Within hybrid DFT (HSE06), Ti8Cd2CuAg in Pmm2, orthorhombic (remark: doubtful: it includes the strain energy of another functional's geometry) is found to have an energy of mixing from Ti4CdAg and Ti4CdCu in the Pmmn structure of 2.612 meV/atom.